{"formula": "MgZn₃O₄", "sg": "R3m", "xc": "an optimally tuned hybrid (PBE-based)", "tuned short-range Fock exchange fraction α [%]": 33.7, "quadratic spread of the Wannier function used to tune the functional [Å²]": 0.89}
{"formula": "RaZn3O4", "sg": "P2/c", "xc": "DFT-HSE06", "theoretical direct gap Eg^dir [eV]": 3.15, "theoretical Eg^SOC [eV]": 3.03}
{"formula": "(101)-oriented CdMnHf₂O₇ surface", "sg": "Cmcm", "xc": "HSE06, as a correction to r2SCAN", "IP (HSE06) [eV]": 7.84, "electron affinity (EA) from the HSE06 hybrid functional [eV]": 4.69}
{"formula": "Al2GeSe4", "sg": "R-3m", "xc": "DFT-r2SCAN", "ε_elec from r2SCAN": 7.69}
{"formula": "NaZr2Nb2Ge2O", "sg": "P4/nmm", "case": "(001) surface", "xc": "DFT-r2SCAN", "electron work function [eV]": 1.63}
{"formula": "Al3SbBr6", "sg": "P21", "case": "Be on Al's site", "xc": "the study of a defect (r2SCAN+rVV10, along one configuration coordinate)", "width of the acceptor-related luminescence band at room temperature [eV]": 0.48, "Huang-Rhys factor of the defect": 19.6}
{"formula": "Be9C3N2", "sg": "I-4m2", "xc": "DFT-r2SCAN", "ρ_calc [g/cm³]": 2.54, "energy above the convex hull of competing phases [meV per atom]": 72, "cohesive energy per atom [eV per atom]": 5.31}
{"formula": "HfGeO4", "sg": "I41/a", "xc": "SCAN", "ρ_calc [g/cm³]": 8.50}